First-principles data

[DFT-r2SCAN] TlScW2O8 in C2/c: enthalpy of formation = -2.52 eV per atom
[rev-vdW-DF2] Li2CuAs in P6_3/mmc: enthalpy of formation = -0.54 eV per atom
[r2SCAN+rVV10] ordered RbTe0.5Se0.5 in Pmmn: enthalpy of formation = -1.02 eV per atom
[DFT-r2SCAN] Ba2LaReO6 in P-1: enthalpy of formation = -2.82 eV per atom
[r2SCAN+rVV10] Bi3SbS6 in Pc: enthalpy of formation = -0.42 eV per atom
[DFT-r2SCAN] TaPt5 in Cmmm, non-spin-polarized: enthalpy of formation = -0.57 eV per atom
[r2SCAN+rVV10] double perovskite Cs2NaScBr6: enthalpy of formation = -2.04 eV per atom
[DFT-r2SCAN] CaNi9Al10 in P3m1: enthalpy of formation = -0.61 eV per atom
[DFT-r2SCAN] Zr12Ge5C8 in P-62m: enthalpy of formation = -0.91 eV per atom
[r2SCAN+rVV10] CaSc2Se4 in P2/m: enthalpy of formation = -2.07 eV per atom
[DFT-r2SCAN] WMo2Al in Fm-3m: enthalpy of formation = -0.01 eV per atom
[DFT-HSE06] Ca3Cu12BeO16 in Fmm2: enthalpy of formation = -1.16 eV per atom
[DFT-r2SCAN] silicon hexaboride (SiB6) in R-3m: enthalpy of formation = 0.04 eV per atom; vs lab value: SiB6 (phase not stated): formation enthalpy -117 kJ/mol
[DFT-r2SCAN] Pd7Al13 in Cm: enthalpy of formation = -0.69 eV per atom
[DFT-r2SCAN] UTaN3 in Pnma: enthalpy of formation = -1.49 eV per atom
[r2SCAN+U] BiNi2O2(PO4) in Cmcm: enthalpy of formation = -1.77 eV per atom